{"formula": "α-quartz silica", "case": "scandium-for-silicon substitution (Sc(Si)), charge +1, spin 1, about C1 symmetry, nucleus: O with 1 Si at 1.66 Å, with the most spin", "xc": "PBEsol on HSE06 geometries", "remark": "a lower, rearranged state exists", "¹⁷O A_iso [MHz]": -14.6, "¹⁷O anisotropic HFCC A_aniso (A∥ = A_iso + 2A_aniso) [MHz]": -51.3, "¹⁷O quadrupolar coupling constant CQ [MHz]": -11.2, "atomic spin population (Voronoi partitioning) [electrons]": 0.953}
{"formula": "ferroelectric orthorhombic hafnium oxide", "case": "vacant hafnium site (Va(Hf)), charge -1, spin 1/2, about C1 symmetry, nucleus: O with 4 Hf at 2.14 to 2.29 Å, 2.48 Å from the atom with the most spin", "xc": "r2SCAN on HSE06 geometries", "remark": "the state is in doubt; the electron may be partly the host's own; in a test radical the isotropic part was over 25% off the all-electron value", "¹⁷O A_iso [MHz]": -2.15, "¹⁷O anisotropic HFCC A_aniso (A∥ = A_iso + 2A_aniso) [MHz]": -5.27}